Simulation summary

With r2SCAN+rVV10 with HSE06 band edges, we obtain for Fm-3m Cu(111) on top of Pc Ag2ZnSiS4(010) (remark: this method failed a lab check: a barrier's change between two metals on one substrate) an electron Schottky barrier of 1.25 eV and a hole Schottky barrier of 1.73 eV.
Calculations on Fe(110) in contact with TiO2-terminated cubic perovskite-structured BaTiO3(001) with r2SCAN+rVV10 with HSE06 band edges yield an electron Schottky barrier of 0.118 eV.
Calculations on R-3m Bi(0001) on top of P4/nmm BiOF(001) with r2SCAN+rVV10 with HSE06 band edges (remark: this method failed a lab check: a barrier's change between two metals on one substrate) yield an electron Schottky barrier of 0.940 eV and a hole Schottky barrier of 3.26 eV.
With r2SCAN+rVV10 with HSE06 band edges, we obtain for P63/mmc PdTe(10-10) on top of Pnma GeSe(100) (remark: this method failed a lab check: a barrier's change between two metals on one substrate) an electron Schottky barrier of 1.06 eV and a hole Schottky barrier of 0.274 eV.